Computed values

r²SCAN+rVV10 run on single Cu adatom on the Cu_0.75Au_0.25 surface alloy on Cu(111) (alloyed in the top layer only) (remark: the added element's arrangement is assumed) finished: shortest interatomic distance to Cu at the top of the lowest hopping barrier = 2.27 Å, saddle-point height over the outermost atom of the clean surface, lowest-energy hopping path = 1.75 Å, net atomic charge from Bader analysis at the saddle of the easiest hop = 0.17 e, abs(μ_spin) on the adatom (Hirshfeld, easiest-hop saddle) = 0.00 μB